DFT results

[vdW-DF3-opt2] Hf2Mo2C3 (C2/m), (001) surface, film 15.6 angstroms in thickness (remark: doubtful: it includes the strain energy of another functional's geometry): surface energy = 2.61 J/m2
[PBEsol] SrMgZn (P-6m2): elastic Debye temperature = 207.9 K
[r²SCAN] Zr3PdAu2Zn3 (P-62m): density of states within about 0.4 eV of the Fermi level = 0.634 states/eV per atom
[PBEsol] ScRuIn (I4mm): volume = 17.6 Å³/atom
[HSE06] ScPdP (Pnma): calculated band gap = 0.00 eV
[r²SCAN] Ca9Bi3N2 (P-3m1): density of states within about 0.4 eV of the Fermi level = 0.373 states/eV per atom
[r2SCAN+rVV10] Rb2MnHgCl6 (Fm-3m), (100) surface, film 10.8 angstroms in thickness (remark: not the ground state): calculated band gap = 0.76 eV
[HSE06] Y4Ge7 (P2_1), substitutional antimony impurity at the germanium site (SbGe) (site 2 of 7), 1 in every 28 substituted (remark: doubtful: the cells may differ in a second way, such as a distortion that only some of them made, so their differences needn't come from the stated change): substitution energy = 0.24 eV